Calculated properties

At the PBEsol level, the zirconium tin germanide ZrSnGe (C2/m, monoclinic) shows an E_form of -0.6 eV atom⁻¹.
At the r2SCAN+rVV10 level, CuAgBi intermetallic (P1, triclinic) shows an E_form of 0.0 eV atom⁻¹.
According to r2SCAN+U, the barium manganese fluoride Ba2MnF7 (C2/m, monoclinic) has an E_form of -3.7 eV atom⁻¹.
At the r2SCAN+U level, the barium cobalt indium oxide BaCoInO4 (P-1, triclinic) shows an E_form of -1.9 eV atom⁻¹.
At the r2SCAN+rVV10 level, PdGeAs2 (Pbcn, orthorhombic) (non-spin-polarized) shows an E_form of -0.2 eV atom⁻¹.
According to r²SCAN, LiSm2YTe5 (Fddd) has an E_form of -1.6 eV atom⁻¹.
According to r2SCAN+rVV10, the copper zinc telluride Cu3ZnTe4 (P3m1, trigonal) has an E_form of -0.2 eV atom⁻¹.
According to HSE06, Ba3YInSb4 (Pnnm) has an E_form of -1.1 eV atom⁻¹.
According to r2SCAN+rVV10, Hf2PNS (R-3m, rhombohedral) has an E_form of -1.7 eV atom⁻¹.
At the r²SCAN level, the nickel aluminum germanide NiAl3Ge3 (P4/nmm, tetragonal) shows an E_form of 0.0 eV atom⁻¹.
At the r²SCAN level, the copper carbide Cu2C (R-3m, rhombohedral) shows an E_form of 0.1 eV atom⁻¹.
At the r²SCAN level, the barium strontium yttrium sulfide BaSrY2S5 (P2_1/m, monoclinic) shows an E_form of -2.4 eV atom⁻¹.
According to r2SCAN+rVV10, LiCrTe2 (Fd-3m) has an E_form of -0.7 eV atom⁻¹.
At the r²SCAN level, SrMoFe intermetallic (Cmcm, orthorhombic) shows an E_form of 0.2 eV atom⁻¹.
According to r2SCAN+rVV10, Ag2AlIO6 (Fm-3m, cubic) has an E_form of -0.9 eV atom⁻¹.
At the r²SCAN level, MgF2 (Pbcn) shows an E_form of -3.8 eV atom⁻¹. As measured, MgF2 (P42/mnm) has a formation enthalpy of -3.8839 eV/atom (298 K).
At the r²SCAN level, Pr3Lu3CrSbTe (Pnnm, orthorhombic) shows an E_form of -0.5 eV atom⁻¹.
According to r2SCAN+rVV10, the strontium molybdenum oxide Sr2MoO5 (P2_1/c, monoclinic) has an E_form of -2.8 eV atom⁻¹.
At the r²SCAN level, SrZrNSF (Pmmn, orthorhombic) shows an E_form of -2.7 eV atom⁻¹.
At the r²SCAN level, LaCr2Fe2Al8 (Fmmm) shows an E_form of -0.3 eV atom⁻¹.
According to r²SCAN, Hf2B2Bi (P-6m2, hexagonal) has an E_form of -0.6 eV atom⁻¹.
At the PBEsol level, the vanadium chromium hydride V2CrH6 (Immm, orthorhombic) shows an E_form of -0.2 eV atom⁻¹.
At the r2SCAN+rVV10 level, Ge2WO7 (P-1, triclinic) shows an E_form of -2.0 eV atom⁻¹.
At the r2SCAN+rVV10 level, MgRh3Sb4 (P63/mmc) (no spin) shows an E_form of -0.4 eV atom⁻¹.